Q: What does HSE06 on r2SCAN geometries give for an O atom (bonded to 1 In and 3 Zn; 3.08 Å from the defect) at an O vacancy (charge +2; the missing O was bonded to 4 Zn; nearest metals Zn at 2.0 Å, Zn at 2.4 Å, Zn at 2.8 Å, Zn at 2.8 Å and Zn at 3.1 Å) in indium zinc oxide (amorphous, 1 In per 2 Zn) (remark: such values missed their lab check; a learned potential made the glass; includes a lasting rearrangement of the glass)?
A: The ¹⁷O QCC (C_Q) is -2.56 MHz.

Task: estimate the LAK on r2SCAN geometries result for an O atom (bonded to 2 Ga and 1 Zn at 1.81 to 2.05 Å) in amorphous phase of In-Ga-Zn-O with 2:1:3 cation stoichiometry (defect-free, quenched sample 5) (remark: such values missed their lab check; a learned potential made the glass).
Answer: ¹⁷O QCC (C_Q) 4.23 MHz

Task: estimate the r²SCAN result for an O atom (bonded to 5 In; 3.56 Å from the defect) at an O vacancy (charge 0; the missing O was bonded to 3 In and 1 Ga; nearest metals Ga at 1.6 Å, In at 2.1 Å, In at 2.3 Å, In at 2.6 Å and In at 3.2 Å) in indium gallium oxide (amorphous, 1 In per 1 Ga) (remark: such values missed their lab check; a learned potential made the glass).
Answer: ¹⁷O QCC (C_Q) 1.91 MHz and electric field gradient asymmetry parameter 0.41

Q: What does LAK on r2SCAN geometries give for an O atom (bonded to 1 In and 2 Ga; 2.70 Å from the defect) at an O vacancy holding two H (charge 0; as two H on metals; the missing O was bonded to 2 Ga and 1 Zn; nearest metals Zn at 1.7 Å, Ga at 1.9 Å, Ga at 2.1 Å, Ga at 3.1 Å and Zn at 3.3 Å) in amorphous In-Ga-Zn oxide (In:Ga:Zn = 1:2:1) (remark: such values missed their lab check; a learned potential made the glass)?
A: The ¹⁷O QCC (C_Q) is 5.31 MHz.